First-principles data

Formula & Symmetry & System & Functional & Cell volume per atom [Å3/atom] \\
\hline
Co6TaGeSi & P-6 & no spin & PBEsol & 11.4 \\